ZrHfO4 [Cmmm] by DFT-PBEsol => lowest optical phonon at the zone centre (negative if imaginary) 109.8 cm⁻¹, mean electronic relative permittivity 4.934, long-wavelength refractive index (mean over directions) 2.221
Sr2H2ClBr [P4mm], pressurized to 8 GPa by PET-OMAD-S (machine-learned potential) => lowest optical phonon at the zone centre (negative if imaginary) 105.6 cm⁻¹
CuAu-ordered Ga2AsSb, biaxial ε_∥ = -2.4%, (001) plane by DFT (r2SCAN) => lowest optical phonon at the zone centre (negative if imaginary) 64.79 cm⁻¹
TaInPCl, ultrathin sheet, +1.5% in-plane biaxial strain by MACE-MPA-0 (machine-learned potential) => lowest optical phonon at the zone centre (negative if imaginary) 22.88 cm⁻¹
Pb4S3Se [Pm] by DFT-PBEsol => lowest optical phonon at the zone centre (negative if imaginary) 33.39 cm⁻¹
CsCl-type RuSi, biaxial ε_∥ = -2%, (001) plane by PET-OMat-S (machine-learned potential) => lowest optical phonon at the zone centre (negative if imaginary) 253.4 cm⁻¹
CoSe [P63/mmc], ε_[0001] = -3.6%, uniaxial by DFT (r2SCAN) => lowest optical phonon at the zone centre (negative if imaginary) 84.43 cm⁻¹
SiZrO4 [Cmmm] by SevenNet-l3i5 (machine-learned potential) => lowest optical phonon at the zone centre (negative if imaginary) 157.7 cm⁻¹
rock-salt VC [Fm-3m], -1.6% biaxial strain in the (001) plane by PET-MAD-S 1.6 (machine-learned potential) => lowest optical phonon at the zone centre (negative if imaginary) 517.2 cm⁻¹
LiOs2AgO6 [R32] by PET-OMat-S (machine-learned potential) => lowest optical phonon at the zone centre (negative if imaginary) 73.19 cm⁻¹
Al2NP [R3m], +3% biaxial strain in the (0001) plane, other dimensions held by MACE-MPA-0 (machine-learned potential) => lowest optical phonon at the zone centre (negative if imaginary) 159.9 cm⁻¹
Ge5S2Se3 [R-3m] by PET-OMat-S (machine-learned potential) => lowest optical phonon at the zone centre (negative if imaginary) -115.2 cm⁻¹
cubic SrSnO3 [Pm-3m] by PET-OMat-S (machine-learned potential) => lowest optical phonon at the zone centre (negative if imaginary) 56.05 cm⁻¹
2H-SiC [P63mc], +2% biaxial strain in the (11-20) plane by MEAM (force field) => lowest optical phonon at the zone centre (negative if imaginary) 271.8 cm⁻¹
CoBrCl, ultrathin sheet, +0.5% in-plane biaxial strain by DFT-PBEsol => lowest optical phonon at the zone centre (negative if imaginary) -57.85 cm⁻¹
InGa2Al3Sb6 [Pm] by MACE-MPA-0 (machine-learned potential) => lowest optical phonon at the zone centre (negative if imaginary) 40.18 cm⁻¹